Zr4TaN4 [I4/m] by hybrid DFT (HSE06) -> D(E) averaged from about 0.2 eV below to about 0.2 eV above E_F 0.223 states/eV per atom
Ti2Pt3Zn(100) surface [C2/m], film 8.2 angstroms in thickness by r²SCAN+rVV10 -> D(E) averaged from about 0.2 eV below to about 0.2 eV above E_F 0.524 states/eV per atom, spin polarization near the Fermi level 20.27 %, largest on-site spin moment 0.597 μB
HfAuAg(100) surface [P4/nmm], film 5.1 angstroms in thickness by hybrid DFT (HSE06) -> D(E) averaged from about 0.2 eV below to about 0.2 eV above E_F 0.495 states/eV per atom
TiFe2Al5(100) surface [I4/mmm], film 7.8 angstroms in thickness by DFT (r2SCAN) -> D(E) averaged from about 0.2 eV below to about 0.2 eV above E_F 0.488 states/eV per atom, spin polarization near the Fermi level -11.51 %, largest on-site spin moment 2.637 μB
LaPtGe2(001) surface [Cmcm], film 8.8 angstroms in thickness by rev-vdW-DF2 -> D(E) averaged from about 0.2 eV below to about 0.2 eV above E_F 0.490 states/eV per atom
Pt3Ag2 [R-3m], (10-11) surface, 7.2 Å film by vdW-DF-C09 -> D(E) averaged from about 0.2 eV below to about 0.2 eV above E_F 1.101 states/eV per atom
VHf3NbC5, (010) film, about 9 Å thick (on the ordered crystal's own axes), with W for the outermost Nb by hybrid DFT (HSE06) -> D(E) averaged from about 0.2 eV below to about 0.2 eV above E_F 0.227 states/eV per atom
NbAu2(001) surface [Cmcm], film 7.2 angstroms in thickness by DFT (r2SCAN) -> D(E) averaged from about 0.2 eV below to about 0.2 eV above E_F 0.655 states/eV per atom
Ca3RhGa3Ge2 [P-62m] by hybrid DFT (HSE06) -> D(E) averaged from about 0.2 eV below to about 0.2 eV above E_F 0.506 states/eV per atom
Sc2IrAg [Fm-3m] by DFT (PBEsol) -> D(E) averaged from about 0.2 eV below to about 0.2 eV above E_F 0.596 states/eV per atom, mean Fermi velocity ⟨v_F⟩ 4.789 10⁵ m/s
Rh3Ga(111) surface [Pm-3m], film 10.9 angstroms in thickness by HSE12s -> D(E) averaged from about 0.2 eV below to about 0.2 eV above E_F 0.588 states/eV per atom
Rh6NiAl5 [Cmmm], (010) surface, 6.3 Å film by hybrid DFT (HSE06) -> D(E) averaged from about 0.2 eV below to about 0.2 eV above E_F 0.246 states/eV per atom, spin polarization near the Fermi level 6.36 %, largest on-site spin moment 1.282 μB
Zr2ZnN(001) surface [Cmcm], film 6.6 angstroms in thickness by HISS -> D(E) averaged from about 0.2 eV below to about 0.2 eV above E_F 0.345 states/eV per atom
ScInAl [P-6m2] by r²SCAN+D3(BJ) -> D(E) averaged from about 0.2 eV below to about 0.2 eV above E_F 0.381 states/eV per atom, mean Fermi velocity ⟨v_F⟩ 5.408 10⁵ m/s
BaSr2Ag6(10-10) surface [P6/mmm], film 7.1 angstroms in thickness by DFT (PBEsol) -> D(E) averaged from about 0.2 eV below to about 0.2 eV above E_F 0.360 states/eV per atom
Sc6Zn5Sn, thin film exposing the (010) face, around 7 Å thick, {110} surface in the parent cubic setting by hybrid DFT (HSE06) -> D(E) averaged from about 0.2 eV below to about 0.2 eV above E_F 0.663 states/eV per atom
SrAu2Zn2(100) surface [P4/nmm], film 9.0 angstroms in thickness by DFT (PBEsol) (remark: doubtful: the k-mesh, or the interpolation on it, may be too coarse) -> D(E) averaged from about 0.2 eV below to about 0.2 eV above E_F 0.423 states/eV per atom
Sc2Ti2Sn2O(100) surface [I4/mmm], film 4.1 angstroms in thickness by DFT (PBEsol) -> D(E) averaged from about 0.2 eV below to about 0.2 eV above E_F 1.194 states/eV per atom
AgCu(11-20) surface [R-3m], film 5.5 angstroms in thickness by DFT (r2SCAN) -> D(E) averaged from about 0.2 eV below to about 0.2 eV above E_F 0.336 states/eV per atom
Ca2MnN3(001) surface [P-1], film 17.3 angstroms in thickness by DFT (PBEsol) -> D(E) averaged from about 0.2 eV below to about 0.2 eV above E_F 0.359 states/eV per atom, spin polarization near the Fermi level 28.88 %, largest on-site spin moment 0.697 μB
Fe3CoPt4 [P4/mmm], (110) surface, 5.7 Å film by HISS (remark: doubtful: the cells may be in different spin or electronic states, so their differences needn't come from the stated change) -> D(E) averaged from about 0.2 eV below to about 0.2 eV above E_F 0.307 states/eV per atom, spin polarization near the Fermi level -26.68 %, largest on-site spin moment 3.728 μB
In4SbSe3(100) surface [I4/mmm], film 5.9 angstroms in thickness by DFT (PBEsol) -> D(E) averaged from about 0.2 eV below to about 0.2 eV above E_F 0.269 states/eV per atom
La4Pd2Sn5(110) surface [C2/m], film 8.6 angstroms in thickness by DFT (r2SCAN) -> D(E) averaged from about 0.2 eV below to about 0.2 eV above E_F 0.578 states/eV per atom
V4Rh [C2/m] by optB88-vdW -> D(E) averaged from about 0.2 eV below to about 0.2 eV above E_F 0.873 states/eV per atom
Ir2ZnAl, thin film exposing the (110) face, ca. 13 Å thick by hybrid DFT (HSE06) (remark: doubtful) -> D(E) averaged from about 0.2 eV below to about 0.2 eV above E_F 0.305 states/eV per atom
YScCu(110) surface [I4mm], film 7.0 angstroms in thickness by SOGGA -> D(E) averaged from about 0.2 eV below to about 0.2 eV above E_F 1.561 states/eV per atom
Ta2RuFe3 [P63/mmc], (10-10) surface, 8.2 Å film by DFT (PBEsol) -> D(E) averaged from about 0.2 eV below to about 0.2 eV above E_F 1.285 states/eV per atom, spin polarization near the Fermi level -23.74 %, largest on-site spin moment 2.192 μB
BaMg2(10-10) surface [P63/mmc], film 11.3 angstroms in thickness by DFT (r2SCAN) -> D(E) averaged from about 0.2 eV below to about 0.2 eV above E_F 0.910 states/eV per atom
Ru2Co3 [Immm] by DFT (LDA) -> D(E) averaged from about 0.2 eV below to about 0.2 eV above E_F 1.458 states/eV per atom, spin polarization near the Fermi level -27.20 %, largest on-site spin moment 1.435 μB
Pd6CuGa5(001) surface [P2/m], film 18.4 angstroms in thickness by DFT (r2SCAN) -> D(E) averaged from about 0.2 eV below to about 0.2 eV above E_F 0.348 states/eV per atom
Ta2Al [I4/mcm] by DFT (LDA) -> D(E) averaged from about 0.2 eV below to about 0.2 eV above E_F 0.585 states/eV per atom
NbWMo2(100) surface [Immm], film 7.9 angstroms in thickness by optB88-vdW -> D(E) averaged from about 0.2 eV below to about 0.2 eV above E_F 0.948 states/eV per atom